First-principles data

We ran PBEsol on Co₃CuAl₄ (P4/mmm, tetragonal) and found that its formation energy is -0.5 eV/atom.
When HfSnS₄ (Imma, orthorhombic) is calculated with PBEsol, the formation energy is -1.0 eV/atom.
We ran PBEsol on CsMgKTe₂ (C2/m, monoclinic) and found that its formation energy is -1.0 eV/atom.
We ran r2SCAN+SOC on ZrAsS (Immm, orthorhombic) (remark: doubtful: it includes the strain energy of another functional's geometry) and found that its formation energy is -1.4 eV/atom.
When SrV₃O₈ (C2/m, monoclinic) is calculated with PBEsol, the formation energy is -2.6 eV/atom.
We ran TM on ZnTeMoO6 (P21212) (remark: doubtful: it includes the strain energy of another functional's geometry) and found that its formation energy is -1.6 eV/atom.
We ran r²SCAN on Cd₆SnO₈ (Fm3̄m, cubic) and found that its formation energy is -1.4 eV/atom.
When Ag₂CuSnTe₄ (I4̄2m, tetragonal) is calculated with HSE06 (remark: doubtful: it includes the strain energy of another functional's geometry), the formation energy is -0.2 eV/atom.